* Zr3AuAl3 (Cmcm): r²SCAN mean Bader basin volume (Zr) 17.4 Å³, mean Bader basin volume (Au) 30.1 Å³, mean Bader basin volume (Al) 17.5 Å³
* IrO<sub>6</sub>TeZn (No. 163): r²SCAN mean Bader basin volume (Zn) 9.3 Å³, mean Bader basin volume (Ir) 12.1 Å³, mean Bader basin volume (Te) 9.1 Å³, mean Bader basin volume (O) 11.9 Å³
* PdZnZr (No. 71): r²SCAN mean Bader basin volume (Zr) 14.7 Å³, mean Bader basin volume (Pd) 20.3 Å³, mean Bader basin volume (Zn) 14.9 Å³
* Ba<sub>2</sub>Sn<sub>2</sub>Zn (No. 12): r²SCAN mean Bader basin volume (Ba) 31.4 Å³, mean Bader basin volume (Zn) 25.7 Å³, mean Bader basin volume (Sn) 42.8 Å³
* RbSn2BrCl4 (I4/mcm): r²SCAN+rVV10 mean Bader basin volume (Rb) 27.3 Å³, mean Bader basin volume (Sn) 23.0 Å³, mean Bader basin volume (Br) 29.4 Å³, mean Bader basin volume (Cl) 33.3 Å³
* Mo<sub>2</sub>NbTe<sub>6</sub> (No. 12): r²SCAN+rVV10 mean Bader basin volume (Nb) 15.1 Å³, mean Bader basin volume (Mo) 16.0 Å³, mean Bader basin volume (Te) 32.0 Å³
* AlNi (No. 12): r²SCAN mean Bader basin volume (Ni) 17.8 Å³, mean Bader basin volume (Al) 6.1 Å³
* Ag6CoF12 (P-1): r²SCAN+U mean Bader basin volume (Ag) 17.4 Å³, mean Bader basin volume (Co) 7.3 Å³, mean Bader basin volume (F) 13.3 Å³
* In<sub>2</sub>Po<sub>5</sub> (No. 12): r²SCAN+rVV10 mean Bader basin volume (In) 25.2 Å³, mean Bader basin volume (Po) 41.9 Å³
* Au<sub>4</sub>Ba<sub>2</sub>Ge<sub>3</sub>In (No. 115): r²SCAN mean Bader basin volume (Ba) 25.5 Å³, mean Bader basin volume (Au) 25.9 Å³, mean Bader basin volume (In) 21.1 Å³, mean Bader basin volume (Ge) 20.0 Å³
* Bi<sub>3</sub>Ca<sub>2</sub> (No. 52): r²SCAN+rVV10 mean Bader basin volume (Ca) 16.0 Å³, mean Bader basin volume (Bi) 42.4 Å³
* MoN<sub>3</sub>Sr (No. 1): r²SCAN mean Bader basin volume (Sr) 16.8 Å³, mean Bader basin volume (Mo) 11.3 Å³, mean Bader basin volume (N) 14.5 Å³
* BrCu<sub>3</sub>Se<sub>2</sub> (No. 9): r²SCAN mean Bader basin volume (Cu) 14.7 Å³, mean Bader basin volume (Se) 27.0 Å³, mean Bader basin volume (Br) 28.9 Å³
* BaAu2SiTe4 (I-42m): r²SCAN+rVV10 mean Bader basin volume (Ba) 28.3 Å³, mean Bader basin volume (Au) 29.1 Å³, mean Bader basin volume (Si) 15.8 Å³, mean Bader basin volume (Te) 36.2 Å³
* MgNi<sub>2</sub>Sn<sub>4</sub> (No. 166): r²SCAN mean Bader basin volume (Mg) 7.1 Å³, mean Bader basin volume (Ni) 16.3 Å³, mean Bader basin volume (Sn) 25.9 Å³
* K<sub>2</sub>O<sub>10</sub>Si<sub>3</sub>Sr<sub>3</sub> (No. 15): r²SCAN mean Bader basin volume (K) 18.0 Å³, mean Bader basin volume (Sr) 16.8 Å³, mean Bader basin volume (Si) 2.8 Å³, mean Bader basin volume (O) 16.6 Å³